Calculated properties

Crystal	Space group	Method	Result
Pd4Pt2Au3Bi	Imm2	r²SCAN+rVV10	shear modulus G 48 GPa; Young's modulus (Y) 131 GPa
Li2Hf2Ti2O9	P-3c1	DFT-r2SCAN	calculated bandgap energy 4.49 eV
Na2EuInSb2	Pmc21	r²SCAN+rVV10	ΔEf -0.66 eV/atom
TaRe4N3	P-6m2	DFT-HSE06	calculated bandgap energy 0.00 eV
BaLuAgSe3	Cmcm	DFT-r2SCAN	bulk elastic modulus 49 GPa
IrSiTe	Pbca	DFT-r2SCAN	atomic volume 19.2 Å^3/atom
Rb3HTe	Pm-3m	r²SCAN+rVV10	D_calc 3.75 g/cm^3; E_hull (compound itself excluded from the hull) -31 meV atom⁻¹; atomisation energy per atom 2.33 eV/atom
Li2CuAl3Ge6N12	Pc	DFT-HSE06	calculated band gap with SOC 2.81 eV
Be3Ge2SiAs6	Pna21	r²SCAN+rVV10	magnetic moment per atom 0.00 μB per atom
Cs3BiO(010)	Cm	r²SCAN+rVV10	surface energy γ 0.33 J/m2
NiCd2	I4/mcm	DFT-PBEsol	D_calc 9.21 g/cm^3; E_hull (compound itself excluded from the hull) 20 meV atom⁻¹; density of states at the Fermi energy 0.35 per eV per atom
GeSb2Br2	P-3m1	r²SCAN+rVV10	shear modulus G 12 GPa; Young's modulus (Y) 30 GPa
K3Sr5Ge4Ta4O24	P4/mmm	DFT-r2SCAN	calculated bandgap energy 0.00 eV
Zr3As2	Pnma	DFT-r2SCAN	calculated bandgap energy 0.00 eV
PrMg35B72	P6/mmm	DFT-r2SCAN	ΔEf -0.17 eV/atom
Mg2Zn5O7(010)	Cc	DFT-r2SCAN	Ead (intact H2, r2SCAN) -0.21 eV